compound & space group & theory & remark & net magnetic moment μ [μB/atom] \\
\hline
Ni11Ge2BTe3 & No. 38 & r²SCAN & the magnetic order is undecided & 0.1 \\